DFT results

When cubic niobium carbide (100) covered by hexagonal aluminum diboride (10$\bar{1}$1) is calculated with r²SCAN+rVV10, the work of separation per unit area is 1.84 J/m², the shortest interatomic distance across the interface is 1.63 Å and the work function difference (AlB$_{2}$ minus NbC) is 0.85 eV.
When orthorhombic molybdenum trioxide (100) covered by orthorhombic antimony trisulfide (100) is calculated with r²SCAN+rVV10, the work of separation per unit area is 0.20 J/m², the shortest interatomic distance across the interface is 3.00 Å and the interfacial dipole energy is -0.92 eV.